Simulation summary

| crystal | case | method | remark | adsorption energy difference from the bare surface (positive if weaker) [eV] |
|---|---|---|---|---|
| AlH3(N(CH3)3) adsorbed on Al-terminated Al3Ti(110) precovered with 15.0 F per nm² | 1.4 nm² cell | r2SCAN+rVV10//rev-vdW-DF2 | the same calculation in rev-vdW-DF2 missed its lab check on clean surfaces; the surface itself rearranges; the layer rearranges into a lower form than its reference; an adsorbed state may be short-lived; it may split as it lands; may include a further rebuilding of the surface; it binds differently on the clean surface | 0.91 |
| AlH(CH3)2 adsorbed on the mixed aluminum/scandium-terminated (111) face of Al3Sc already covered with 8.6 bromine atoms per square nanometer | supercell area of 1.16 nm² | r2SCAN+rVV10//rev-vdW-DF2 | the same calculation in rev-vdW-DF2 missed its lab check on clean surfaces; an adsorbed state may be short-lived; it binds differently on the clean surface | 0.87 |
| SiH3 adsorbed on Si-terminated tetragonal MoSi2(112) precovered with 3.6 (Cp) per nm² | supercell area of 1.65 nm² | RPBE//rev-vdW-DF2 | the same calculation in rev-vdW-DF2 missed its lab check on clean surfaces; the layer rearranges into a higher form than its reference, and a lower one may exist; the search may have missed a lower arrangement of the layer; the clean surface's cell may differ in width | 0.99 |
| Al(CH3)2Cl on Al-terminated Al3Ta(110) with a preadsorbed CH3O density of 8.6 × 10¹⁴ cm⁻² | supercell area of 1.4 nm² | optB88-vdW//rev-vdW-DF2 | the same calculation in rev-vdW-DF2 missed its lab check on clean surfaces; an adsorbed state may be short-lived; the layer has a lower arrangement that the search missed; it binds differently on the clean surface | 0.85 |
| CH3O adsorbed on Rh(111) precovered with 1.9 (EtCp) per nm² | 1.57 nm² cell | optB88-vdW//rev-vdW-DF2 | the same calculation in rev-vdW-DF2 missed its lab check on clean surfaces; the clean surface's cell may differ in width | 0.12 |
| adsorbed Mo(CO)6 on Mo(321) with preadsorbed NH at 10.8 per nm² | supercell area of 1.67 nm² | rev-vdW-DF2 | this method missed its lab check on clean surfaces; an adsorbed state may be short-lived; it binds differently on the clean surface | 4.90 |
| Ru(cod)(CO)3 adsorbed on Ru(0001) precovered with 7.5 NH per nm² | 1.59 nm² cell, cod: 1,5-cyclooctadiene | optB88-vdW//rev-vdW-DF2 | the same calculation in rev-vdW-DF2 missed its lab check on clean surfaces; it may split as it lands; a ligand is bound by another atom than usual; the layer has a lower arrangement that the search missed | 0.98 |
| AlCl3 on NiAl(110) with mixed Al/Ni termination and a Me-amd precoverage of 3.0 per nm² | 1.64 nm² cell, Me-amd: N,N'-dimethylacetamidinate | r2SCAN+rVV10//rev-vdW-DF2 | the same calculation in rev-vdW-DF2 missed its lab check on clean surfaces; the clean surface's cell may differ in width | 0.48 |
| SiHCl2_ad on the Si termination of tetragonal WSi2(112) already bearing O adatoms at an areal density of 12.9 nm⁻² | supercell area of 1.24 nm² | r2SCAN+rVV10//rev-vdW-DF2 | the same calculation in rev-vdW-DF2 missed its lab check on clean surfaces; the surface itself rearranges; an adsorbed state may be short-lived; may include a further rebuilding of the surface | 0.76 |
| SiH2I2 adsorbed on Si-terminated C54-TiSi2(111) precovered with 3.9 (Cp) per nm² | 1.82 nm² cell | optB88-vdW//rev-vdW-DF2 | the same calculation in rev-vdW-DF2 missed its lab check on clean surfaces; an adsorbed state may be short-lived; it may split as it lands; a pose with a barely broken bond is lower; the layer has a lower arrangement that the search missed; the clean surface's cell may differ in width; it binds differently on the clean surface | -0.06 |
| OH adsorbed on (111)-oriented iridium after prior adsorption of 1.9 C₅H₅ groups per nm² | supercell area of 1.61 nm² | optB88-vdW//rev-vdW-DF2 | the same calculation in rev-vdW-DF2 missed its lab check on clean surfaces; the layer has a lower arrangement that the search missed; the clean surface's cell may differ in width | -0.12 |
| PF3/SiCl-covered δ-Ni2Si(100) (b < a < c, Ni-terminated, 8.6 SiCl/nm²) | supercell area of 1.05 nm² | RPBE//rev-vdW-DF2 | the same calculation in rev-vdW-DF2 missed its lab check on clean surfaces; the layer rearranges into a lower form than its reference; it binds differently on the clean surface | 1.22 |